Calculated properties

solid Zr(C12H26N2O2)(OiPr)2 (C12H26N2O2 has SMILES CN(CCN(C)CC(C)(C)[O-])CC(C)(C)[O-]) (hypothetical molecular crystal, P-1, primitive cell containing 2 f.u., structure prototype: the Ti analog) was studied in rev-vdW-DF2 (remark: this method missed its lab check on differences between like compounds; this functional's sublimation energies depend on the pseudopotentials), where its static sublimation energy without vibrational contributions equals 121.4 kJ mol⁻¹, its ΔH_subl at 298 K (est., static energy less 2RT) equals 116.4 kJ mol⁻¹, its rigid-molecule static sublimation energy (in-crystal molecular geometry) equals 128.4 kJ mol⁻¹ and its monomer relaxation energy E(optimized) − E(crystal geometry) equals -7.0 kJ mol⁻¹.
Within PBE0-D4//rev-vdW-DF2, the sublimation Li2(hmds)2(C4H10O)2(s) → Li2(hmds)2(C4H10O)2(g) (C4H10O has SMILES CCOCC) (molecular crystal, space group P-4n2, Z = 2 in the primitive cell) (remark: the same calculation in rev-vdW-DF2 missed its lab check on differences between like compounds) is found to have a static sublimation energy without vibrational contributions of 125.1 kJ mol⁻¹, a ΔH_subl at 298 K (est., static energy less 2RT) of 120.1 kJ mol⁻¹ and a van der Waals (D4) contribution to the static-lattice sublimation energy of 144.8 kJ mol⁻¹.
solid Co(C5Me5)(cod) (molecular crystal, space group P21/c, Z = 4 in the primitive cell) was studied in rev-vdW-DF2 (remark: this method missed its lab check on differences between like compounds; this functional's sublimation energies depend on the pseudopotentials), where its static sublimation energy without vibrational contributions equals 111.0 kJ mol⁻¹, its ΔH_subl at 298 K (est., static energy less 2RT) equals 106.0 kJ mol⁻¹, its rigid-molecule static sublimation energy (in-crystal molecular geometry) equals 114.1 kJ mol⁻¹ and its monomer relaxation energy E(optimized) − E(crystal geometry) equals -3.1 kJ mol⁻¹.
the sublimation Mn2(C8H19N2)2(NEt2)2(s) → Mn2(C8H19N2)2(NEt2)2(g) (C8H19N2 has SMILES CC[N-]C(C)(C)CN(C)C) (molecular crystal, space group P-1, 2 formula units per primitive cell) was studied in rev-vdW-DF2 (remark: this method missed its lab check on differences between like compounds; the crystal's bond lengths may be wrong, to judge by measurements; this functional's sublimation energies depend on the pseudopotentials), where its static sublimation energy without vibrational contributions equals 156.9 kJ mol⁻¹, its ΔH_subl at 298 K (est., static energy less 2RT) equals 151.9 kJ mol⁻¹, its rigid-molecule static sublimation energy (in-crystal molecular geometry) equals 163.0 kJ mol⁻¹ and its monomer relaxation energy E(optimized) − E(crystal geometry) equals -6.1 kJ mol⁻¹.
Within r2SCAN+rVV10//rev-vdW-DF2, the sublimation Zn2(C6H14NO)2(Et)2(s) → Zn2(C6H14NO)2(Et)2(g) (C6H14NO has SMILES CC([O-])CCN(C)C) (molecular crystal, space group P-1, 2 formula units per primitive cell) (remark: the same calculation in rev-vdW-DF2 missed its lab check on differences between like compounds; the volume may be wrong, to judge by measurements) is found to have a static sublimation energy without vibrational contributions of 143.7 kJ mol⁻¹ and a sublimation enthalpy ΔH_sub at 298 K of 139.9 kJ mol⁻¹.
Within PBE0-D4//rev-vdW-DF2, solid Fe(C5H4SiMe3)2 (C5H4SiMe3 has SMILES C[Si](C)(C)c1cc[cH-]c1) (molecular crystal, space group P21/c, Z = 2 in the primitive cell) (remark: the same calculation in rev-vdW-DF2 missed its lab check on differences between like compounds) is found to have a static sublimation energy without vibrational contributions of 101.2 kJ mol⁻¹, a ΔH_subl at 298 K (est., static energy less 2RT) of 96.3 kJ mol⁻¹ and a van der Waals (D4) contribution to the static-lattice sublimation energy of 126.0 kJ mol⁻¹.
Within r2SCAN-D4//rev-vdW-DF2, solid W(C9H12)(CO)3 (C9H12 has SMILES [CH2-]CCC[c-]1cccc1) (molecular crystal, space group P21/c, 4 formula units per primitive cell) (remark: the same calculation in rev-vdW-DF2 missed its lab check on differences between like compounds) is found to have a static sublimation energy without vibrational contributions of 100.2 kJ mol⁻¹, a ΔH_subl at 298 K (est., static energy less 2RT) of 95.3 kJ mol⁻¹ and a van der Waals (D4) contribution to the static-lattice sublimation energy of 58.3 kJ mol⁻¹.
Within rev-vdW-DF2, solid TiCl4 (molecular crystal, space group P21/c, 4 formula units per primitive cell) (remark: this method missed its lab check on differences between like compounds; this functional's sublimation energies depend on the pseudopotentials) is found to have a static sublimation energy without vibrational contributions of 51.5 kJ mol⁻¹, a sublimation enthalpy ΔH_sub at 298 K of 46.6 kJ mol⁻¹, a rigid-molecule static sublimation energy (in-crystal molecular geometry) of 51.6 kJ mol⁻¹ and a monomer relaxation energy E(optimized) − E(crystal geometry) of -0.1 kJ mol⁻¹.
solid C20H40Cl2N4Si2 (SMILES CC(C)(C)N1C=CN(C(C)(C)C)[Si]1(Cl)[Si]1(Cl)N(C(C)(C)C)C=CN1C(C)(C)C) (molecular crystal, space group P21/c, Z = 4 in the primitive cell) was studied in rev-vdW-DF2 (remark: this method missed its lab check on differences between like compounds; this functional's sublimation energies depend on the pseudopotentials), where its static sublimation energy without vibrational contributions equals 137.1 kJ mol⁻¹, its ΔH_subl at 298 K (est., static energy less 2RT) equals 132.1 kJ mol⁻¹, its rigid-molecule static sublimation energy (in-crystal molecular geometry) equals 144.0 kJ mol⁻¹ and its monomer relaxation energy E(optimized) − E(crystal geometry) equals -6.9 kJ mol⁻¹.
Within r2SCAN-D4//rev-vdW-DF2, the sublimation Ga2(dmap)2(Me)4(s) → Ga2(dmap)2(Me)4(g) (molecular crystal (hypothetical), prototype: In analogue, space group: P21/c, f.u. per primitive cell: 4, disorder: approximated by an ordered model) (remark: the same calculation in rev-vdW-DF2 missed its lab check on differences between like compounds) is found to have a static sublimation energy without vibrational contributions of 111.0 kJ mol⁻¹, a ΔH_subl at 298 K (est., static energy less 2RT) of 106.0 kJ mol⁻¹ and a van der Waals (D4) contribution to the static-lattice sublimation energy of 76.2 kJ mol⁻¹.
Within rev-vdW-DF2, the sublimation of 1/2 mol of solid Nb2Cl10 to give 1 mol of gaseous NbCl5 (molecular crystal, space group C2/m, Z = 3 in the primitive cell) (remark: this method missed its lab check on differences between like compounds; this functional's sublimation energies depend on the pseudopotentials) is found to have a static sublimation energy without vibrational contributions of 86.3 kJ mol⁻¹ and a sublimation enthalpy ΔH_sub at 298 K of 81.5 kJ mol⁻¹.
Within PBE0-D4//rev-vdW-DF2, solid Mo(C12H18)(CO)3 (C12H18 has SMILES Cc1c(C)c(C)c(C)c(C)c1C) (molecular crystal, space group Pbca, 8 formula units per primitive cell, hypothetical packing copied from the Cr analogue) (remark: the same calculation in rev-vdW-DF2 missed its lab check on differences between like compounds) is found to have a static sublimation energy without vibrational contributions of 113.8 kJ mol⁻¹, a ΔH_subl at 298 K (est., static energy less 2RT) of 108.9 kJ mol⁻¹ and a van der Waals (D4) contribution to the static-lattice sublimation energy of 106.9 kJ mol⁻¹.
the sublimation 1/2 Ga2(NEt2)2(tBu)2H2(s) → GaC8H20N(g) (molecular crystal, space group P21/c, 2 formula units per primitive cell) was studied in r2SCAN+rVV10//rev-vdW-DF2 (remark: the same calculation in rev-vdW-DF2 missed its lab check on differences between like compounds), where its static sublimation energy without vibrational contributions equals 161.8 kJ mol⁻¹ and its ΔH_subl at 298 K (est., static energy less 2RT) equals 156.9 kJ mol⁻¹.
solid Ni(C4H11NO)(acac)2 (C4H11NO has SMILES CN(C)CCO) (molecular crystal, space group P-1, Z = 2 in the primitive cell) was studied in PBE0-D4//rev-vdW-DF2 (remark: the same calculation in rev-vdW-DF2 missed its lab check on differences between like compounds), where its static sublimation energy without vibrational contributions equals 141.0 kJ mol⁻¹, its sublimation enthalpy ΔH_sub at 298 K equals 136.0 kJ mol⁻¹ and its van der Waals (D4) contribution to the static-lattice sublimation energy equals 120.9 kJ mol⁻¹.
Within rev-vdW-DF2, the sublimation Zn4(dmae)4(Et)4(s) → Zn4(dmae)4(Et)4(g) (molecular crystal, space group P21/c, 4 formula units per primitive cell, an ordered model of a disordered crystal) (remark: this method missed its lab check on differences between like compounds; this functional's sublimation energies depend on the pseudopotentials) is found to have a static sublimation energy without vibrational contributions of 162.8 kJ mol⁻¹, a ΔH_subl at 298 K (est., static energy less 2RT) of 157.8 kJ mol⁻¹, a rigid-molecule static sublimation energy (in-crystal molecular geometry) of 173.1 kJ mol⁻¹ and a monomer relaxation energy E(optimized) − E(crystal geometry) of -10.4 kJ mol⁻¹.
solid Si2H6O (SMILES [SiH3]O[SiH3]) (molecular crystal structure, sp. gr. P212121, primitive cell containing 4 f.u.) was studied in rev-vdW-DF2 (remark: this method missed its lab check on differences between like compounds; this functional's sublimation energies depend on the pseudopotentials), where its static sublimation energy without vibrational contributions equals 46.6 kJ mol⁻¹, its sublimation enthalpy ΔH_sub at 298 K equals 40.7 kJ mol⁻¹, its rigid-molecule static sublimation energy (in-crystal molecular geometry) equals 47.9 kJ mol⁻¹ and its monomer relaxation energy E(optimized) − E(crystal geometry) equals -1.3 kJ mol⁻¹.
solid Tm(C2H12B2N)3(thf) (C2H12B2N has SMILES [BH3-][N+]([BH3-])(C)C) (molecular crystal, space group P21/c, Z = 4 in the primitive cell) was studied in r2SCAN+rVV10//rev-vdW-DF2 (remark: the same calculation in rev-vdW-DF2 missed its lab check on differences between like compounds), where its static sublimation energy without vibrational contributions equals 153.5 kJ mol⁻¹ and its ΔH_subl at 298 K (est., static energy less 2RT) equals 148.5 kJ mol⁻¹.
solid Y(C11H20NO2)3 (C11H20NO2 has SMILES COCCN=C(C)C=C([O-])C(C)(C)C) (hypothetical molecular crystal, P-1, primitive cell containing 2 f.u., structure prototype: the Er analog) was studied in r2SCAN-D4//rev-vdW-DF2 (remark: the same calculation in rev-vdW-DF2 missed its lab check on differences between like compounds), where its static sublimation energy without vibrational contributions equals 160.0 kJ mol⁻¹, its ΔH_subl at 298 K (est., static energy less 2RT) equals 155.0 kJ mol⁻¹ and its van der Waals (D4) contribution to the static-lattice sublimation energy equals 119.6 kJ mol⁻¹.
Within PBE0-D4//rev-vdW-DF2, solid C9H27Ge3P (SMILES [CH3][Ge]([CH3])([CH3])[P]([Ge]([CH3])([CH3])[CH3])[Ge]([CH3])([CH3])[CH3]) (molecular crystal, space group P21/c, 4 formula units per primitive cell, hypothetical packing copied from the Si analogue) (remark: the same calculation in rev-vdW-DF2 missed its lab check on differences between like compounds) is found to have a static sublimation energy without vibrational contributions of 85.3 kJ mol⁻¹, a ΔH_subl at 298 K (est., static energy less 2RT) of 80.3 kJ mol⁻¹ and a van der Waals (D4) contribution to the static-lattice sublimation energy of 98.5 kJ mol⁻¹.
solid Sn(C12H26N2) (C12H26N2 has SMILES CC([N-]C(C)(C)C)C(C)[N-]C(C)(C)C) (molecular crystal, space group P21/c, 8 formula units per primitive cell) was studied in r2SCAN-D4//rev-vdW-DF2 (remark: the same calculation in rev-vdW-DF2 missed its lab check on differences between like compounds), where its static sublimation energy without vibrational contributions equals 91.2 kJ mol⁻¹, its ΔH_subl at 298 K (est., static energy less 2RT) equals 86.3 kJ mol⁻¹ and its van der Waals (D4) contribution to the static-lattice sublimation energy equals 63.9 kJ mol⁻¹.
solid C16H48SSi8 (SMILES C[Si](C)(C)[Si]1([Si](C)(C)C)S[Si]([Si](C)(C)C)([Si](C)(C)C)[Si](C)(C)[Si]1(C)C) (molecular crystal, space group P2/c, Z = 2 in the primitive cell) was studied in rev-vdW-DF2 (remark: this method missed its lab check on differences between like compounds; this functional's sublimation energies depend on the pseudopotentials), where its static sublimation energy without vibrational contributions equals 137.9 kJ mol⁻¹, its ΔH_subl at 298 K (est., static energy less 2RT) equals 132.9 kJ mol⁻¹, its rigid-molecule static sublimation energy (in-crystal molecular geometry) equals 145.6 kJ mol⁻¹ and its monomer relaxation energy E(optimized) − E(crystal geometry) equals -7.7 kJ mol⁻¹.
Within rev-vdW-DF2, the transfer of Ta2Br10 from the crystal to the gas phase (molecular crystal, space group C2/m, Z = 3 in the primitive cell) (remark: this method missed its lab check on differences between like compounds; this functional's sublimation energies depend on the pseudopotentials) is found to have a static sublimation energy without vibrational contributions of 151.9 kJ mol⁻¹, a sublimation enthalpy ΔH_sub at 298 K of 146.9 kJ mol⁻¹, a rigid-molecule static sublimation energy (in-crystal molecular geometry) of 152.7 kJ mol⁻¹ and a monomer relaxation energy E(optimized) − E(crystal geometry) of -0.7 kJ mol⁻¹.
Within rev-vdW-DF2, solid C3H6Cl6Ge3 (SMILES [Cl][Ge]1([Cl])[CH2][Ge]([Cl])([Cl])[CH2][Ge]([Cl])([Cl])[CH2]1) (hypothetical molecular crystal, P-1, primitive cell containing 2 f.u., structure prototype: the Si analog) (remark: this method missed its lab check on differences between like compounds; this functional's sublimation energies depend on the pseudopotentials) is found to have a static sublimation energy without vibrational contributions of 115.7 kJ mol⁻¹, a sublimation enthalpy ΔH_sub at 298 K of 111.1 kJ mol⁻¹, a rigid-molecule static sublimation energy (in-crystal molecular geometry) of 123.1 kJ mol⁻¹ and a monomer relaxation energy E(optimized) − E(crystal geometry) of -7.4 kJ mol⁻¹.
Within r2SCAN-D4//rev-vdW-DF2, the sublimation In2(C7H8NO)2(Me)4(s) → In2(C7H8NO)2(Me)4(g) (C7H8NO has SMILES CC([O-])c1ccccn1) (hypothetical molecular crystal, P2/c, primitive cell containing 2 f.u., structure prototype: the Ga analog) (remark: the same calculation in rev-vdW-DF2 missed its lab check on differences between like compounds) is found to have a static sublimation energy without vibrational contributions of 151.7 kJ mol⁻¹, a ΔH_subl at 298 K (est., static energy less 2RT) of 146.7 kJ mol⁻¹ and a van der Waals (D4) contribution to the static-lattice sublimation energy of 94.3 kJ mol⁻¹.